Compound, Space group, Case, Method, ⟨mh*⟩ (HSE06) [m_e]
thallium copper hafnium selenide TlCuHfSe3, Cmcm, -, "HSE06 with spin-orbit coupling where it matters, averaged at 300 K, over all directions", 0.49
Zn2Sn2Sb3P, C2, -, "HSE06 with spin-orbit coupling where it matters, averaged at 300 K, over all directions", 0.20
cadmium beryllium selenide CdBe2Se3, Fdd2, -, "HSE06 with spin-orbit coupling where it matters, averaged at 300 K, over all directions", 0.63
magnesium zinc sulfide MgZnS2, Pna21, carriers: holes, "HSE06 with spin-orbit coupling where it matters, averaged at 300 K, over all directions", 1.59
chalcopyrite magnesium silicon phosphide, -, -, "HSE06 with spin-orbit coupling where it matters, averaged at 300 K, over all directions", 0.48
Ba2MgAsP, C2/m, carriers: holes, "HSE06 with spin-orbit coupling where it matters, averaged at 300 K, over all directions", 0.54
Cu2MgSiSe2S2, C2, -, "HSE06 with spin-orbit coupling where it matters, averaged at 300 K, over all directions", 1.07
Ba3Si2As4, C2/c, -, "HSE06 with spin-orbit coupling where it matters, averaged at 300 K, over all directions", 1.46
AgCdInS3, Cc, carriers: holes, "HSE06 with spin-orbit coupling where it matters, averaged at 300 K, over all directions", 1.33
lanthanum copper selenide LaCuSe2, P21/c, -, "HSE06 with spin-orbit coupling where it matters, averaged at 300 K, over all directions", 0.44
Cd4TeSe3, Pmm2, -, "HSE06 with spin-orbit coupling where it matters, averaged at 300 K, over all directions", 0.47
Sc2TeSe2, Fddd, carriers: holes, "HSE06 with spin-orbit coupling where it matters, averaged at 300 K, over all directions", 0.30
indium aluminum telluride InAl3Te4, P63mc, -, "HSE06 with spin-orbit coupling where it matters, averaged at 300 K, over all directions", 0.36
Ag2HgSiTe3Se, Cm, -, "HSE06 with spin-orbit coupling where it matters, averaged at 300 K, over all directions", 0.29
gamma-indium(III) selenide, P61, -, "HSE06 with spin-orbit coupling where it matters, averaged at 300 K, over all directions", 1.81
zinc titanium nitride (ZnTiN2), Pna21, -, "HSE06 with spin-orbit coupling where it matters, averaged at 300 K, over all directions", 1.61
Bi2OSe2, P4/nmm, carriers: holes, "HSE06 with spin-orbit coupling where it matters, averaged at 300 K, over all directions", 0.17
CuMg2InSe4, Pmn21, carriers: holes, "HSE06 with spin-orbit coupling where it matters, averaged at 300 K, over all directions", 1.44
BaAs2P, C2/m, carriers: holes, "HSE06 with spin-orbit coupling where it matters, averaged at 300 K, over all directions", 0.56
Ag2HgSiTe4, I-4, carriers: holes, "HSE06 with spin-orbit coupling where it matters, averaged at 300 K, over all directions", 0.52
RhSbSe, P213, -, "HSE06 with spin-orbit coupling where it matters, averaged at 300 K, over all directions", 0.34
Cd5TeS4, I-4, carriers: holes, "HSE06 with spin-orbit coupling where it matters, averaged at 300 K, over all directions", 1.03
Cu2InBSe4, I-4, -, "HSE06 with spin-orbit coupling where it matters, averaged at 300 K, over all directions", 0.85
HfZr2N4, Cmcm, -, "HSE06 with spin-orbit coupling where it matters, averaged at 300 K, over all directions", 0.82
Cu2MgGeTe4, I-42m, -, "HSE06 with spin-orbit coupling where it matters, averaged at 300 K, over all directions", 0.46
Cu3SbSe3, Pnma, -, "HSE06 with spin-orbit coupling where it matters, averaged at 300 K, over all directions", 0.59
barium lead uranium oxide Ba2PbUO6, Fm-3m, -, "HSE06 with spin-orbit coupling where it matters, averaged at 300 K, over all directions", 2.45
ZnGaPS, Pmm2, -, "HSE06 with spin-orbit coupling where it matters, averaged at 300 K, over all directions", 0.38
B1 indium nitride, -, -, "HSE06 with spin-orbit coupling where it matters, averaged at 300 K, over all directions", 0.53
rhenium aluminum germanide ReAlGe, I4mm, -, "HSE06 with spin-orbit coupling where it matters, averaged at 300 K, over all directions", 0.30
SrZn2N2, P-3m1, -, "HSE06 with spin-orbit coupling where it matters, averaged at 300 K, over all directions", 0.75
Pb2TeSe, R-3m, -, "HSE06 with spin-orbit coupling where it matters, averaged at 300 K, over all directions", 0.07